Task: estimate the LAK on r2SCAN geometries result for a Zn atom (neighbours O at 1.85, 1.96, 1.99 and 2.04 Å; nearest metal In at 3.08 Å; 3.91 Å from the defect) at interstitial H (charge 0; as H on metal; nearest metals Zn at 1.7 Å, Zn at 1.7 Å, Ga at 3.0 Å, Zn at 3.3 Å and In at 3.4 Å) in a-InGaZnO4 (low density, 5.53 g/cc) (remark: a learned potential made the glass; the structure isn't a minimum in HSE06; the isotropic part lacks core polarization; this form is never the stable one in HSE06).
Answer: contact hyperfine coupling to the Zn-67 nucleus 11.0 MHz, ⁶⁷Zn HFC tensor principal value of least magnitude 8.0 MHz, ⁶⁷Zn hyperfine coupling Ayy (intermediate-magnitude principal value) 9.6 MHz and ⁶⁷Zn hyperfine coupling Azz (largest-magnitude principal value) 15.3 MHz